Calculated properties

compound, space group, method, density ρ [g/cm3], decomposition energy ΔEd (compound minus competing phases) [meV/atom], atomization energy per atom [eV atom⁻¹], Fermi-level density of states [per eV per atom]
trigonal B₆OsReRu, P-3m1, DFT-r2SCAN, 11.15, 6, 6.92, 0.21
SrYTi2O6, Pmn21, DFT-r2SCAN, 5.24, 21, 6.72, 0.26